First-principles data

1. ordered Ca0.5Sr0.5TiO3 (space group P4/mmm), fixed CaSrHf2O6 cell: mBJ theoretical energy band gap 2.49 eV